elemental ruthenium (Ru) (space group P6₃/mmc, No. 194), freestanding 0.27-nm-thick (112̄0)-oriented thin film, 2-monolayer film, J ∥ [0001], 300 K by PBEsol on rescaled r2SCAN geometries (remark: not checked against measurements; functionals differ widely on its moments) → ballistic conductance per width (Fermi level shifted by -0.2 eV) 3.73 G₀/nm, ballistic conductance per width (Fermi level shifted by -0.1 eV) 3.89 G₀/nm, ballistic conductance per width (Fermi level shifted by +0.1 eV) 3.44 G₀/nm, ballistic conductance per width (Fermi level shifted by +0.2 eV) 3.10 G₀/nm
elemental rhodium (Rh) (space group Fm3̄m, No. 225), freestanding 1.71-nm-thick (100)-oriented thin film, 9-monolayer film, J ∥ [001], 300 K by r²SCAN (remark: not checked against measurements) → ballistic conductance per width (Fermi level shifted by -0.2 eV) 41.9 G₀/nm, ballistic conductance per width (Fermi level shifted by -0.1 eV) 39.8 G₀/nm, ballistic conductance per width (Fermi level shifted by +0.1 eV) 42.7 G₀/nm, ballistic conductance per width (Fermi level shifted by +0.2 eV) 42.4 G₀/nm
CoSi2 (space group Fm-3m), free-standing 1.13 nm thick (110) film, 6 atomic layers, with 5 F atoms/nm² adsorbed in an ordered layer on the top face, 300 K, current along [1-10] by r²SCAN (remark: not checked against measurements) → ballistic conductance per width (Fermi level shifted by -0.2 eV) 8.30 G₀/nm, ballistic conductance per width (Fermi level shifted by -0.1 eV) 8.01 G₀/nm, ballistic conductance per width (Fermi level shifted by +0.1 eV) 8.93 G₀/nm, ballistic conductance per width (Fermi level shifted by +0.2 eV) 8.53 G₀/nm
AlIr (space group Pm3̄m, No. 221), freestanding 1.06-nm-thick (110)-oriented thin film, 5 atomic planes, ordered array of 7.9 H adatoms per nm² on the upper surface, at 300 K, current flow in the [001] direction by PBEsol on rescaled r2SCAN geometries (remark: not checked against measurements) → ballistic conductance per width (Fermi level shifted by -0.2 eV) 9.86 G₀/nm, ballistic conductance per width (Fermi level shifted by -0.1 eV) 9.07 G₀/nm, ballistic conductance per width (Fermi level shifted by +0.1 eV) 8.26 G₀/nm, ballistic conductance per width (Fermi level shifted by +0.2 eV) 7.79 G₀/nm
iridium (Ir) (space group Fm3̄m, No. 225), freestanding 0.77-nm-thick (100)-oriented thin film, 4 atomic planes, ordered array of 6.7 H adatoms per nm² on the upper surface, at 300 K, current flow in the [001] direction by PBEsol + non-self-consistent spin-orbit coupling on rescaled r2SCAN geometries (remark: not checked against measurements) → ballistic conductance per width 15.4 G₀/nm, ballistic conductance per cross-sectional area 1.55 ×10¹⁵ S/m², ratio to the bulk's ballistic conductance per area 0.797, ratio to the bulk's conductivity (at the same constant relaxation time) 0.466, ratio to the clean film's ballistic conductance (along the same crystal direction) 0.843
copper (Cu) (space group Fm3̄m, No. 225), freestanding 0.72-nm-thick (100)-oriented thin film, 4 atomic planes, ordered array of 7.8 N adatoms per nm² on the upper surface, at 300 K, current flow in the [011] direction by r²SCAN (remark: not checked against measurements; the adsorbed layer is unstable against desorbing as molecules) → ballistic conductance per width (Fermi level shifted by -0.2 eV) 5.42 G₀/nm, ballistic conductance per width (Fermi level shifted by -0.1 eV) 5.04 G₀/nm, ballistic conductance per width (Fermi level shifted by +0.1 eV) 5.11 G₀/nm, ballistic conductance per width (Fermi level shifted by +0.2 eV) 5.19 G₀/nm
molybdenum (Mo) (space group Im3̄m, No. 229), freestanding 2.28-nm-thick (111)-oriented thin film, 25-monolayer film, J ∥ [101̄], 300 K by RPBE on rescaled r2SCAN geometries (remark: not checked against measurements) → ballistic conductance per width (Fermi level shifted by -0.2 eV) 16.7 G₀/nm, ballistic conductance per width (Fermi level shifted by -0.1 eV) 14.9 G₀/nm, ballistic conductance per width (Fermi level shifted by +0.1 eV) 14.9 G₀/nm, ballistic conductance per width (Fermi level shifted by +0.2 eV) 14.8 G₀/nm
nickel monosilicide (NiSi) (space group Pnma, No. 62), freestanding 0.77-nm-thick (100)-oriented thin film, 12-atomic-layer slab, both surfaces Si-terminated, unrelaxed spacing of 0.87 Å to the subsurface Ni layer, T = 300 K, transport along [010] by PBEsol on rescaled r2SCAN geometries (remark: not checked against measurements) → ballistic conductance per width (Fermi level shifted by -0.2 eV) 7.93 G₀/nm, ballistic conductance per width (Fermi level shifted by -0.1 eV) 6.97 G₀/nm, ballistic conductance per width (Fermi level shifted by +0.1 eV) 6.12 G₀/nm, ballistic conductance per width (Fermi level shifted by +0.2 eV) 5.96 G₀/nm
Al (space group Fm-3m), free-standing 0.8 nm thick (100) film, 4 atomic layers, 300 K, current along [011] by PBEsol on rescaled r2SCAN geometries (remark: not checked against measurements) → ballistic conductance per width 15.7 G₀/nm, ballistic conductance per cross-sectional area 1.51 ×10¹⁵ S/m², ratio to the bulk's ballistic conductance per area 1.04, ratio to the bulk's conductivity (at the same constant relaxation time) 0.970
nickel monoaluminide (NiAl) (space group Pm3̄m, No. 221), freestanding 0.4-nm-thick (110)-oriented thin film, 2-monolayer film, J ∥ [001], 300 K by RPBE on rescaled r2SCAN geometries (remark: not checked against measurements) → ballistic conductance per width 6.57 G₀/nm, ballistic conductance per cross-sectional area 1.23 ×10¹⁵ S/m², ratio to the bulk's ballistic conductance per area 1.28, ratio to the bulk's conductivity (at the same constant relaxation time) 0.819
wolfram (W) (space group Im3̄m, No. 229), freestanding 1.19-nm-thick (111)-oriented thin film, 13-monolayer film, J ∥ [12̄1], 300 K by PBEsol + non-self-consistent spin-orbit coupling on rescaled r2SCAN geometries (remark: not checked against measurements) → ballistic conductance per width (Fermi level shifted by -0.2 eV) 6.31 G₀/nm, ballistic conductance per width (Fermi level shifted by -0.1 eV) 5.77 G₀/nm, ballistic conductance per width (Fermi level shifted by +0.1 eV) 6.15 G₀/nm, ballistic conductance per width (Fermi level shifted by +0.2 eV) 4.90 G₀/nm
niobium monoarsenide (NbAs) (space group I4₁md, No. 109), freestanding 0.59-nm-thick (001)-oriented thin film, 4 atomic layers thick, inequivalent surfaces, Nb-terminated top covered by an ordered oxygen overlayer at 8.3 atoms nm⁻², T = 300 K, current ∥ the more conductive in-plane ⟨100⟩ axis by PBEsol + non-self-consistent spin-orbit coupling on rescaled r2SCAN geometries (remark: not checked against measurements) → ballistic conductance per width (Fermi level shifted by -0.2 eV) 3.55 G₀/nm, ballistic conductance per width (Fermi level shifted by -0.1 eV) 3.78 G₀/nm, ballistic conductance per width (Fermi level shifted by +0.1 eV) 3.99 G₀/nm, ballistic conductance per width (Fermi level shifted by +0.2 eV) 4.12 G₀/nm
WSi2 (space group I4/mmm), free-standing 0.78 nm thick (001) film, 6 atomic layers, both faces Si-terminated and cut 1.29 Å above the next W layer, 300 K, current along [010] by RPBE on rescaled r2SCAN geometries (remark: not checked against measurements) → ballistic conductance per width 6.47 G₀/nm, ballistic conductance per cross-sectional area 0.636 ×10¹⁵ S/m², ratio to the bulk's ballistic conductance per area 4.86, ratio to the bulk's conductivity (at the same constant relaxation time) 2.72
ruthenium monoaluminide (RuAl) (space group Pm3̄m, No. 221), freestanding 0.75-nm-thick (100)-oriented thin film, 5 atomic layers, Al-terminated on both sides, ordered F adlayer of 5.6 atoms/nm² on the top surface, T = 300 K, transport along [010] by r²SCAN (remark: not checked against measurements) → ballistic conductance per width (Fermi level shifted by -0.2 eV) 8.26 G₀/nm, ballistic conductance per width (Fermi level shifted by -0.1 eV) 7.40 G₀/nm, ballistic conductance per width (Fermi level shifted by +0.1 eV) 5.08 G₀/nm, ballistic conductance per width (Fermi level shifted by +0.2 eV) 5.33 G₀/nm
molybdenum monophosphide (MoP) (space group P6̄m2, No. 187), freestanding 1.13-nm-thick (112̄0)-oriented thin film, 7-monolayer film, J ∥ [0001], 300 K by RPBE on rescaled r2SCAN geometries (remark: not checked against measurements; functionals differ widely on its moments; very sensitive to the Fermi level) → ballistic conductance per width 5.99 G₀/nm, ballistic conductance per cross-sectional area 0.407 ×10¹⁵ S/m², ratio to the bulk's ballistic conductance per area 0.553, ratio to the bulk's conductivity (at the same constant relaxation time) 0.247
Al3Sc (space group Pm-3m), free-standing 0.71 nm thick (111) film, 3 atomic layers, with 3.5 O atoms/nm² adsorbed in an ordered layer on the top face, 300 K, current along [10-1] by RPBE on rescaled r2SCAN geometries (remark: not checked against measurements) → ballistic conductance per width 3.05 G₀/nm, ballistic conductance per cross-sectional area 0.330 ×10¹⁵ S/m², ratio to the bulk's ballistic conductance per area 0.588, ratio to the bulk's conductivity (at the same constant relaxation time) 0.257, ratio to the clean film's ballistic conductance (along the same crystal direction) 0.943
copper dialuminide (CuAl₂) (space group I4/mcm, No. 140), freestanding 1.87-nm-thick (101)-oriented thin film, 30-atomic-layer slab, both surfaces Al-terminated, unrelaxed spacing of 0.34 Å to the subsurface Cu layer, T = 300 K, transport along [010] by PBEsol on rescaled r2SCAN geometries (remark: not checked against measurements) → ballistic conductance per width (Fermi level shifted by -0.2 eV) 14.7 G₀/nm, ballistic conductance per width (Fermi level shifted by -0.1 eV) 15.5 G₀/nm, ballistic conductance per width (Fermi level shifted by +0.1 eV) 14.0 G₀/nm, ballistic conductance per width (Fermi level shifted by +0.2 eV) 15.2 G₀/nm
osmium (Os) (space group P6₃/mmc, No. 194), freestanding 0.43-nm-thick (0001)-oriented thin film, 2-monolayer film, J ∥ [112̄0], 300 K by r²SCAN (remark: not checked against measurements) → ballistic conductance per width 9.39 G₀/nm, ballistic conductance per cross-sectional area 1.69 ×10¹⁵ S/m², ratio to the bulk's ballistic conductance per area 1.43, ratio to the bulk's conductivity (at the same constant relaxation time) 1.08
tungsten monocarbide (WC) (space group P6̄m2, No. 187), freestanding 0.51-nm-thick (101̄0)-oriented thin film, 4 atomic layers thick, inequivalent surfaces, C termination on top, current in the [0001] direction at 300 K by r²SCAN (remark: not checked against measurements; magnetic here, unlike the bulk, perhaps spuriously; functionals differ widely on its moments) → ballistic conductance per width (Fermi level shifted by -0.2 eV) 6.35 G₀/nm, ballistic conductance per width (Fermi level shifted by -0.1 eV) 6.96 G₀/nm, ballistic conductance per width (Fermi level shifted by +0.1 eV) 7.22 G₀/nm, ballistic conductance per width (Fermi level shifted by +0.2 eV) 7.17 G₀/nm
Mo3Si (space group Pm-3n), free-standing 0.43 nm thick (110) film, 5 atomic layers, both faces Si-terminated, 300 K, current along [001] by RPBE on rescaled r2SCAN geometries (remark: not checked against measurements) → ballistic conductance per width (Fermi level shifted by -0.2 eV) 3.99 G₀/nm, ballistic conductance per width (Fermi level shifted by -0.1 eV) 3.44 G₀/nm, ballistic conductance per width (Fermi level shifted by +0.1 eV) 2.35 G₀/nm, ballistic conductance per width (Fermi level shifted by +0.2 eV) 2.11 G₀/nm